First-principles data

HfO<sub>2</sub>/In-terminated InP(001), P atom (bonded to 4 In at 2.55 to 2.56 Å; 7.9 Å into the InP from the interface) in a stack
functional: HSE06 ΔSCF
remark: atoms' shifts narrowly missed their lab check; one small model of the interface
P 2p core-level shift with respect to the mean binding energy in the InP interior: 0.00 eV

polar o-Hf<sub>0.5</sub>Zr<sub>0.5</sub>O<sub>2</sub> with 3.12% of the cations replaced by Ca and 1.56% of the O sites left vacant as compensation, (111) film, +3% biaxial strain, one Zr<sub>16</sub>Hf<sub>15</sub>CaO<sub>63</sub> SQS
functional: r2SCAN+rVV10
cell volume per cation: 34.75 Å³
mean polar displacement of the anions from their fluorite sites: 0.233 Å
(σ<sub>xx</sub> + σ<sub>yy</sub>)/2 with z along the plane normal, tensile positive: 8.5 GPa

Si<sub>2</sub>Cl<sub>6</sub> on an initially clean (111) surface of CoSi<sub>2</sub>, topmost layers Si-Co-Si, intact molecule, surface coverage 0.91 nm^-2
functional: r2SCAN+rVV10
remark: at best metastable, as a reacted form is lower in r2SCAN+rVV10
shortest nonbonded distance from Cl of the adsorbed species to Si of the substrate surface: 3.65 Å
largest Si-Si bond length change upon adsorption: 0.027 Å
largest change in silicon-chlorine bond length on adsorption: 0.003 Å

Ta(CH<sub>3</sub>)F<sub>4</sub>* dissociation to TaF<sub>4</sub>* + CH<sub>3</sub>* on Al<sub>3</sub>Ta(110)-Al
functional: harmonic transition-state theory on rev-vdW-DF2
remark: this method missed its lab check on barriers
log10(k<sub>1</sub>/s⁻¹), forward step, T = 200 °C: 9.7
log10(k<sub>1</sub>/s⁻¹), forward step, T = 300 °C: 10.2
log10(k<sub>1</sub>/s⁻¹), forward step, T = 400 °C: 10.6
log10(k<sub>rev</sub>/s⁻¹) at 300 °C, per site at unit coverages: 7.7

amorphous In-Zn mixed oxide with a molar In-to-Zn ratio of 1:2, Zn atom (neighbours O at 2.00, 2.01, 2.03, 2.31, 2.33 and 2.45 Å; nearest metal Zn at 2.81 Å; 4.63 Å from the defect) at an O vacancy (charge +1; the missing O was bonded to 2 In and 1 Zn; nearest metals Zn at 1.7 Å, In at 1.8 Å, In at 2.3 Å, In at 3.3 Å and Zn at 3.6 Å)
functional: LAK on r2SCAN geometries
remark: not checked against measurements; a learned potential made the glass; the isotropic part lacks core polarization; this form is never the stable one in HSE06
isotropic ⁶⁷Zn hyperfine coupling constant: 5.6 MHz
⁶⁷Zn hyperfine coupling A<sub>xx</sub> (smallest-magnitude principal value): 5.1 MHz
intermediate-magnitude principal component of the zinc-67 hyperfine interaction: 5.2 MHz
largest-magnitude ⁶⁷Zn A-tensor principal component: 6.5 MHz

SiO<sub>2</sub> (silicon(IV) oxide) [P3<sub>1</sub>21, no. 152], α-quartz-type, [0001] compressive loading, uniaxial stress conditions
functional: r²SCAN
remark: past the first instability in r2SCAN
shortest Si–O bond length at peak stress among bonds present in the unstrained crystal: 1.61 Å
maximum Si–O bond length at peak stress (bonds as defined in the unstrained crystal): 1.61 Å

reaction Hacac* → acac* + H* on Al-terminated RuAl(100), Hacac: acetylacetone (enol), acac: acetylacetonate
functional: rev-vdW-DF2
remark: this method missed its lab check
E<sub>TS</sub> − E<sub>IS</sub>, with the adsorbed reactant as initial state: 1.16 eV
E<sub>TS</sub> relative to the gas-phase reactant: -1.46 eV

HfS<sub>2</sub> monolayer on a polar CuInP<sub>2</sub>S<sub>6</sub> monolayer, HfS<sub>2</sub>(√3×√3)/polar layer(1×1), interlayer twist 30°, polar layer strained to commensurability, its Cu side at the interface, its dipole toward the interface
functional: rev-vdW-DF2 with spin-orbit coupling
remark: not checked against measurements
calculated E<sub>g</sub>: 0.79 eV

tetragonal polymorph of HfO<sub>2</sub> (P42/nmc) with 9.38% of its cation sites taken by Sc and 9.38% by P, fully relaxed Hf<sub>26</sub>Sc<sub>3</sub>P<sub>3</sub>O<sub>64</sub> supercell, one special quasi-random structure
functional: HSE
remark: not checked against measurements; the tetragonal cell is distorted, and is tetragonal only on average
calculated E<sub>g</sub> (counting any defect levels): 6.06 eV

α-Al2O3 [R-3c], V on Al's site, charge -1, 3 unpaired electrons, no free-carrier scattering, 1e20 defects/cm³, averaged over directions
functional: PBEsol (partly with r2SCAN force constants) + T-matrix and Boltzmann transport
remark: the same calculation in r2SCAN missed its lab check on dopants that give free carriers; the defect's scattering is probably a little low; leaves out scattering by the defect's spin or reorientation
lattice thermal conductivity (T = 300 K, boundary mean free path Λ<sub>b</sub> = 20 nm): 11.4 W/(m K)
lattice thermal conductivity (T = 300 K, boundary mean free path Λ<sub>b</sub> = 100 nm): 18.5 W/(m K)
lattice thermal conductivity (T = 300 K, boundary mean free path Λ<sub>b</sub> = 1000 nm): 27.0 W/(m K)

amorphous Ga<sub>2</sub>O<sub>3</sub>, Ga atom (bonded to 5 O at 1.85 to 2.02 Å) (the 2nd highest in coupling of 3 such), pristine, quenched model 2
functional: HSE06 on r2SCAN geometries
remark: such values missed their lab check; a learned potential made the glass
nuclear quadrupole coupling constant C_Q of ⁷¹Ga: -12.9 MHz

missing O atom with N added, near the boundary of amorphous HfO<sub>2</sub> on amorphous InGa<sub>3</sub>Zn<sub>2</sub>O<sub>8</sub>, depth in a-HfO<sub>2</sub> = 5.8 Å, relative to interface 1
functional: HSE
remark: one site in one model; this method missed its lab check
Fermi contact coupling of 14N at the atom carrying the most spin, charge state +2: 23.0 MHz

gas-phase dissociative ionization e⁻ + iPrOH → OiPr + H⁺ + 2 e⁻, parent molecule: isopropanol
functional: CCSD(T)//ωB97X-D3(BJ)
thermochemical reaction threshold ΔE(0 K): 18.10 eV

gas-phase reaction SiI3OCH(CH2N(CH3)2)(CH3) → SiI3OCH(CH2NCH3)(CH3) + CH3
functional: rev-vdW-DF2//PBE0-D3(BJ)
remark: not checked against measurements; a species has a lower, rearranged form
molar enthalpy of reaction at 298 K: 278.7 kJ mol⁻¹

wurtzite Al0.75Sc0.25N with Zn on 8.33% of the cation sites and Hf on 8.33% of the cation sites, stress-free, one quasi-random Al28Sc12Hf4Zn4N48 cell, single domain
functional: r2SCAN+rVV10
remark: not checked against measurements
elastic constant C<sub>11</sub>: 299 GPa
elastic constant C<sub>12</sub>: 147 GPa
elastic constant C<sub>13</sub>: 134 GPa
elastic constant C<sub>33</sub>: 207 GPa
elastic constant C<sub>44</sub>: 95 GPa

Br loss from ZrCl<sub>3</sub>Br⁺ to give ZrCl<sub>3</sub>⁺ in the gas phase
functional: ωB97M-V//ωB97X-D3(BJ)
remark: not checked against measurements
reaction energy for dissociation at 0 K: 1.20 eV

W(110)/a-Al<sub>2</sub>O<sub>3</sub>/W(110) stack with 6.2 extra O atoms per nm², O atom (bonded to 4 Al at 1.78 to 1.95 Å; 3.3 Å into the amorphous Al2O3 from the electrode's outer plane) in a stack
functional: r2SCAN ΔSCF
remark: atoms' shifts narrowly missed their lab check; one small model of the interface; the stack has a lower, rebuilt form; the oxide's binding energies are probably too high
Fermi-level-referenced O 1s binding energy (calibrated with one measured line): 532.45 eV

SiH2(NEt2)2 adsorbed on TiN(111), with a full layer of O in the places of the next N, and H on one O in three, coverage 0.62 per nm², intact
functional: r2SCAN+rVV10
remark: an idealized termination; at best metastable, as a reacted form is lower in r2SCAN+rVV10
smallest H-acceptor separation among surface-donated O-H···N hydrogen bonds: 1.57 Å
largest change in silicon-nitrogen bond length on adsorption: 0.069 Å
largest change in carbon-nitrogen bond length on adsorption: 0.031 Å

EtNH2 adsorbed on hydroxylated monoclinic ZrO2(-111), with 4.5 bridging OH per nm², intact molecule, surface coverage 0.75 nm^-2
functional: RPBE-D3//r2SCAN+rVV10
remark: not checked against measurements
adsorbate binding energy E<sub>b</sub> (more negative = stronger binding): -1.25 eV

gaseous Ru(OMe)2, name: dimethoxoruthenium
functional: binary-encounter-Bethe (BEB) theory on Hartree-Fock orbitals with an ωB97M-V threshold
remark: not checked against measurements; Hartree-Fock's electronic state may differ from DFT's
maximum total electron-impact ionization cross section: 13.5 Å²
electron ionization (EI) cross-section peak energy: 85 eV

reaction IrI(CO)(g) + e⁻ → IrI⁻(g) + CO⁺(g) + e⁻
functional: r2SCAN-D4//ωB97X-D3(BJ)
remark: not checked against measurements; a ground state's spin is unsure
thermochemical reaction threshold ΔE(0 K): 14.62 eV

(111) surface of iridium with 25% of its fcc hollows occupied by oxygen in a 2×2 superstructure, C atom (bonded to 2 F and C, and to O of the surface) of intact adsorbed hexafluorobutadiene, surface coverage 0.98 nm⁻²
functional: PBEsol ΔSCF on r2SCAN+rVV10 geometries
remark: its lab check passed, but had no case like this; at best metastable, as a reacted form is lower; a bond of the surface opens
C 1s XPS peak position on a Fermi-referenced binding-energy scale calibrated with one measured line: 289.24 eV

Cu (copper) [Fm-3m, no. 225], cleavage fracture on a (111) plane decorated with Pb_Cu substitutional defects, Pb coverage 4.52 atoms nm⁻² or 1 per 4 primitive 1×1 cells, no net cell charge, cleavage through a 2.06 Å interlayer gap
functional: PBEsol on rescaled r2SCAN geometries
remark: not checked against measurements
energy per unit cross-sectional area to cleave into two relaxed surfaces: 1.493 J/m²

monoclinic hafnium(IV) oxide [P2<sub>1</sub>/c, no. 14], In<sub>Hf</sub>-V<sub>O</sub> associate, 3-fold Hf-coordinated O site, mean distance 2.08 Å, total magnetic moment 0 μB for q = +1 and 1 μB for q = 0
functional: HSE06 + one-dimensional multiphonon theory
remark: one charge is never the lowest (negative U); near or past the s-wave limit, so it only shows fast capture; such values missed their lab check badly, and real capture can be far faster
electron capture cross section by direct multiphonon emission at 300 K for the defect in charge state +1: 1.6e-14 cm²
electron capture cross section by direct multiphonon emission at 150 K for the defect in charge state +1: 1.8e-14 cm²
electron capture cross section by direct multiphonon emission at 450 K for the defect in charge state +1: 1.7e-14 cm²
electron capture coefficient C<sub>n</sub> at 300 K by direct multiphonon capture, initial charge state +1: 1.5e-07 cm³/s
E<sub>σ</sub> for electron capture near 300 K, initial charge state q = +1: 0.00 eV